DFT results

diffusion of a vacant Ta site along the (101̄1) twin boundary in TaN of WC type by r²SCAN (remark: not checked against measurements) -> segregation energy relative to the same defect in bulk TaN (negative = favourable) -1.08 eV